Calculated properties

- t-phase ZrO₂ (space group P42/nmc) with 9.38 cation% Ti, fully relaxed, single Zr₂₉Ti₃O₆₄ SQS: HSE06 on r²SCAN+rVV10 geometries (remark: the same calculation in r2SCAN+rVV10 missed its lab check) energy relative to the polar orthorhombic Pca2_1 phase 11.1 meV per formula unit
- neutral Mn atom interacting with a neutral Sn atom in vacuum, spin-polarized (unrestricted), lowest state found: scalar-relativistic ωB97M-V (remark: unlike r2SCAN's) net unpaired electron count at an internuclear distance of 1 Å 3, net unpaired electron count at an internuclear distance of 1.2 Å 1, net unpaired electron count at an internuclear distance of 1.4 Å 1, net unpaired electron count at an internuclear distance of 1.5 Å 3, net unpaired electron count at an internuclear distance of 1.6 Å 3
- F-43m GaAs containing 3.4×10²⁰ cm⁻³ of Si_As defects (1.56% of As sites), periodic dopants in charge state q = 0, undoped lattice parameters from r2SCAN, w/o SOC: TASK on r²SCAN geometries (remark: not checked against measurements) ratio of free-hole concentration to dopant concentration 1
- appearance of Cl⁺ from gaseous Al(GeH₃)Cl₂ under electron impact (co-products: Al(GeH₃)Cl + 2 e⁻): ωB97M-V//ωB97X-D3(BJ) (remark: not checked against measurements) thermochemical reaction threshold ΔE(0 K) 18.01 eV
- first transition state in the aqueous cleavage of the Ge-O bond of Ge(OH)3-OSiH3 (a cluster model of SiGe's oxide) by water, 3 further explicit waters, in pure water, associative path; at this point: Ge-O forms: ωB97M-V/SMD//B3LYP-D4 Wiberg bond index (WBI) for the Ge-O bond to the departing group 0.73, IAO charge on the central Ge atom 1.78 e, IAO partial charge of the leaving oxygen atom -0.98 e, Ge-O Wiberg bond order (forming bond) 0.09
- bond scission N₂H₄(a) → NH₂NH(a) + H(a) on Mo(110) with an ethylbenzene adlayer of 1.1 molecules/nm², 1.75 nm² cell, PhEt: ethylbenzene: rev-vdW-DF2 (remark: not checked against measurements) reaction energy for separately adsorbed reactants and products -1.29 eV
- c-BN, Hf-for-B substitution, q = +1, defect density 1×10²⁰ cm⁻³, without phonon-carrier scattering: r²SCAN + T-matrix and Boltzmann transport (remark: this method missed its lab check on dopants that give free carriers; the defect's scattering is probably a little low) mode-averaged phonon-defect scattering rate at ν = 3 THz 82 ns⁻¹, mode-averaged phonon-defect scattering rate at ν = 4 THz 770 ns⁻¹, mode-averaged phonon-defect scattering rate at ν = 6 THz 59 ns⁻¹, mode-averaged phonon-defect scattering rate at ν = 8 THz 61 ns⁻¹, mode-averaged phonon-defect scattering rate at ν = 12 THz 110 ns⁻¹, mode-averaged phonon-defect scattering rate at ν = 16 THz 130 ns⁻¹
- SiH3(NEt2) adsorbed on bare Rh(111), coverage 1.01 per nm², reacted: split into SiC4H10N (on Rh) and 3 × H (on Rh), 3 Si-H bonds opened: rev-vdW-DF2 (remark: the same calculation in r2SCAN+rVV10 missed its lab check) ΔE_ads, reactive, from the gas phase (exothermic < 0) -4.18 eV
- vacuum-separated Hf₀.₅Zr₀.₅O₂ (111) slab containing 5 cation planes and constructed from the non-centrosymmetric orthorhombic structure (space group Pca2_1), polar axis c, Hf and Zr in alternate planes, at -3% biaxial strain, bare, faces named by its polarization as cut: r²SCAN+rVV10 (remark: not checked against measurements; the film left that phase as it relaxed, and what it became depends on the search) distance between cation planes 1 and 2, counting from the positively polarised side 2.991 Å, distance between cation planes 2 and 3, counting from the positively polarised side 3.061 Å, distance between cation planes 3 and 4, counting from the positively polarised side 3.071 Å, distance between cation planes 4 and 5, counting from the positively polarised side 3.054 Å
- hexagonal Pd₂Ge (space group P6̄2m), r2SCAN-optimized geometry: HSE06 (ρ₀λ)_a, constant mean free path 20.8 ×10⁻¹⁶ Ω m², ρλ along the c axis at constant λ 13.6 ×10⁻¹⁶ Ω m², ratio λ/⟨σ⟩ of mean free path to direction-averaged conductivity (constant λ) 17.7 ×10⁻¹⁶ Ω m²
- c-BP, interstitial Li, atoms exchanged with reservoirs of the pure elements: rev-vdW-DF2 with HSE06 band edges (remark: a lower state may be missing; not checked against measurements) defect formation enthalpy with the Fermi energy at midgap 1.26 eV, stable charge state q at midgap EF 1 e
- the reaction MoF3* → MoF2* + F* on Mo/N-terminated β-Mo2N(001): r²SCAN+rVV10//rev-vdW-DF2 (remark: the same calculation in rev-vdW-DF2 missed its lab check) activation energy from the adsorbed reactant 0.56 eV
- TS3 for Ga–P bond cleavage in Ga(OH)₂(H₂O)-PH₂ (GaP cluster model) by aqueous HF₂⁻, 3 further explicit waters, etchant at 1 mol/L, a path on which the metal first binds the new group; at this point: Ga-P breaks: B3LYP-D4/C-PCM gallium–phosphorus separation along the bond to the leaving group 3.100 Å, absolute value of the imaginary frequency 43 1/cm
- Gd-doped m-Hf₀.₂₅Zr₀.₇₅O₂ (P21/c), 12.5 cat% Gd, with 3.12% compensating O vacancies, fully relaxed, single Zr₂₁Hf₇Gd₄O₆₂ SQS: LDA (remark: not checked against measurements) direction-averaged optical permittivity 5.07
- amorphous HfO₂ with 6.7 OH/nm², reaction SiMe3(OMe) → SiMe3* + OMe* (with further changes of bonds; SiMe3(OMe) = methoxytrimethylsilane), 1.19 nm² periodic slab model: optB88-vdW//r²SCAN+rVV10 (remark: r2SCAN+rVV10 missed its lab check on barriers; a lower path may exist; one patch of a glass that a learned potential made) activation barrier relative to the adsorbed state 1.38 eV, transition-state energy relative to the separated reactants 0.05 eV
- the reaction cyclo[C(CH3)CH2CH2CHCH]* → MeCpH* + H* on Sc/Si-terminated ScSi(010) (axes c < a < b), MeCpH: 1-methylcyclopentadiene: harmonic transition-state theory on r²SCAN+rVV10//rev-vdW-DF2 (remark: the same calculation in rev-vdW-DF2 missed its lab check on barriers; the barrier may be too low, as DFT didn't follow the whole path) log10 of the reverse rate constant in s⁻¹ at 300 °C, per site at unit coverages 6.0
- N on O's site in amorphous In-Zn oxide (In:Zn = 1:1), at an O site originally bonded to Zn at 1.97 Å, In at 2.17 Å, In at 2.17 Å, In at 2.22 Å: HSE06 (remark: a learned potential made the glass; not checked against measurements, and a related check on crystals missed; a single hole may be bound too weakly; one site in one model) effective Hubbard correlation energy U of the defect -0.31 eV
- gaseous Ru(allyl)Br(CO)2, name: (allyl)bromodicarbonylruthenium: ωB97M-V//ωB97X-D3(BJ) Ru 4d AO contribution to the excess-electron MO (optimized anion) 48 %, C 2p AO contribution to the excess-electron MO (optimized anion) 27 %, Br 4p AO contribution to the excess-electron MO (optimized anion) 7 %, Ru 5s AO contribution to the excess-electron MO (optimized anion) 6 %, C 2s AO contribution to the excess-electron MO (optimized anion) 5 %, rms radius of the added electron's orbital at the anion equilibrium geometry 1.9 Å
- amorphous SiO₂ with 4.1 OH/nm², reaction O-H* + HfI4 → O-HfI3* + HI at a full inhibitor layer of acetic acid (bound by AcOH + OH* → C2H3O2* + H2O; 3.4 per nm²), in-plane cell area 1.45 nm², pressure of the gas 10 Pa: transition-state theory on HSE06-D3(BJ)//r²SCAN+rVV10 (remark: not checked against measurements; a higher saddle may lie on the way; an unconfirmed saddle; one patch of a glass that a learned potential made; the slab has a lower form; with estimated vibrations) log10(r_net / s⁻¹) per site at 150 °C, competing reactions neglected 2.6, log10(r_net / s⁻¹) per site at 250 °C, competing reactions neglected 3.9, log10(r_net / s⁻¹) per site at 350 °C, competing reactions neglected 3.9
- N dangling bond (backed by two Si) with added F near the interface of nitrided SiO2 on Si(001), 2.0 Å into the a-SiO₂ from interface 2: HSE06 (remark: one site in one model; the site was built around H, so may be tight; a lower structure may be missing; not checked against measurements) binding energy (positive if bound) relative to interstitial F 5.5 Å into the amorphous SiO2 (Fermi level at the VBM of Si) 0.10 eV, binding energy (positive if bound) relative to interstitial F 5.5 Å into the amorphous SiO2 (Fermi level at mid-gap of Si) -1.03 eV, binding energy (positive if bound) relative to interstitial F 5.5 Å into the amorphous SiO2 (Fermi level at the CBM of Si) -2.15 eV
- clean ZrN(100), surface Zr atom (bonded to 5 N; 0.1 Å below the surface's top heavy atom; one of 13 alike): PBEsol ΔSCF on r²SCAN+rVV10 geometries (remark: its lab check passed, but had no case like this; its calibration, in a metal, may not carry over) binding energy Eb of the zirconium 3d5/2 level with respect to the Fermi energy after calibration to one experimental line 179.75 eV
- YRhB4 (space group Pbam), r2SCAN structure, axes c < a < b: r²SCAN + Boltzmann transport with a constant relaxation time (remark: this method missed its lab check on Hall coefficients for a constant mean free path; the mean Hall coefficient's sign depends on the scattering that is assumed) weak-field ordinary Hall coefficient at 295 K with the magnetic field along the a axis 2.50 ×10⁻¹⁰ m³/C, ordinary RH at 295 K (H ∥ b, low-field limit, negative if electron-like) 5.61 ×10⁻¹⁰ m³/C, weak-field ordinary Hall constant at 295 K for a c-axis field (positive if hole-like) -4.00 ×10⁻¹⁰ m³/C, ordinary ⟨RH⟩ (295 K, B → 0, orientation average) 1.37 ×10⁻¹⁰ m³/C
- Ni2B (space group I4/mcm): r²SCAN + Boltzmann transport (remark: this method missed its lab check) phonon-limited electrical resistivity along a at 373 K 12.7 μΩ cm, ρc(373 K), phonon-limited 8.11 μΩ cm, ρph,avg at 373 K (average over directions) 10.7 μΩ cm
- aqueous cleavage of the Si-O bond of SiH3-OSiH3 (a cluster model of hydrogen silsesquioxane) by acid hydrolysis with H3O⁺, associative pathway, 3 additional explicit waters, etchant concentration 1 mol/L: ωB97M-V/SMD//B3LYP-D4 (remark: this method missed its lab check; no saddle was found, so a constrained structure stands in for it; probably too high, as the hydronium must stay beside the bond) electronic energy of the Si–O bond-forming first transition state with respect to the separated reactants 15.7 kJ/mol